the reaction NH3* → NH2* + H* on Mo(110) precovered with 1.1 PhMe per nm², 1.75 nm² cell
functional: optB88-vdW//rev-vdW-DF2
remark: the same calculation in rev-vdW-DF2 missed its lab check on clean surfaces' barriers
activation barrier from the adsorbed reactant: 0.73 eV
reverse activation barrier from the separately adsorbed products: 1.66 eV

Al(CH3)BrCl(ads) → AlBrCl(ads) + CH3(ads) on Al-terminated ZrAl3-type ZrAl3(110)
functional: RPBE//rev-vdW-DF2
activation barrier from the adsorbed reactant: 0.37 eV
energy of the transition state relative to the gas-phase reactant: -0.78 eV

the reaction Cu(CF2C(O)CHC(CF3)O)(cod)* → Cu(CF2C(O)CHC(CF3)O)* + cod* on Al/Cu-terminated η2-CuAl(001) (axes b < c < a), cod: 1,5-cyclooctadiene
functional: rev-vdW-DF2
remark: this method missed its lab check; only an estimate, as no saddle converged
activation barrier from the adsorbed reactant: 0.91 eV

cleavage of hydrogen from surface-bound CH3C(CH3)NCHCH2, with CH3C(CH3)NCHCH and H both staying adsorbed, on Ni2Al3(10-11) terminated by aluminum
functional: RPBE//rev-vdW-DF2
activation barrier from the adsorbed reactant: 1.36 eV
energy of the transition state relative to the gas-phase reactant: -0.29 eV

splitting of adsorbed N2 into 2 adsorbed nitrogen atoms on the iridium (111) surface carrying 7.8 NH species per square nanometer, periodic surface cell of 1.03 square nanometres
functional: rev-vdW-DF2
remark: this method missed its lab check on clean surfaces' barriers; the layer rearranges into a higher form than its reference, and a lower one may exist; the layer has a lower arrangement that the search missed
activation barrier from the adsorbed reactant: 3.51 eV

cleavage of SiH2Cl2* into SiH2Cl* + Cl* on a NiSi2(111) slab terminated by Si and pre-covered by 1.7 PF3 per nm², periodic surface cell of 1.15 square nanometres
functional: RPBE//rev-vdW-DF2
remark: an adsorbed state may be short-lived; only an estimate, as no saddle converged; the reactant is unbound in this method, so this means little
activation barrier from the adsorbed reactant: 0.73 eV

the reaction CH3CH2CH2* → CH3CHCH2* + H* on Rh(100)
functional: rev-vdW-DF2
remark: this method missed its lab check
activation barrier from the adsorbed reactant: 0.27 eV

elementary step Ta(NH2)Br5(ad) → TaBr5(ad) + NH2(ad) on ε-TaN(10-11) terminated by N atoms
functional: rev-vdW-DF2
remark: this method missed its lab check; the path may rise further; only an estimate, as no saddle converged; a reactant or product has no intact minimum; further bonds break past the saddle
activation barrier from the adsorbed reactant: 0.43 eV